Simulation summary

LAK + Landauer transport predicts that the C54 TiSi2(001) / 7.7 C atoms per nm² / bcc Mo(110) junction (stack given bottom-up, 4 surface cells matched to 11, strains of up to 2%, close-packed rows twisted 13° from one crystal to the next, shortest axis a, longest axis c) (remark: the same calculation in r2SCAN missed its lab check on sharp joins of pure metals; an idealized interface; a lower structure may exist) has a specific resistance of 2.02 fΩ m², an average electron reflection probability R from the lower TiSi2 side of 45.2 %, an average probability that an electron coming from the upper Mo is reflected of 73.4 % and an area-normalized Landauer conductance of 0.2929 ×10¹⁵ S/m².

DFT-r2SCAN predicts that the 11 O atoms (those within 4 Å of the defect) at an O vacancy (charge 0; the missing O was bonded to 1 In and 3 Zn; nearest metals Zn at 1.6 Å, Zn at 1.7 Å, In at 2.2 Å, Zn at 2.6 Å and Zn at 3.1 Å) in amorphous In-Zn oxide (In:Zn = 1:5) (remark: not checked against measurements; a learned potential made the glass) has an initial-state ⟨EB(defect) − EB(no defect)⟩ for the O 1s level of the same atoms of 0.04 eV.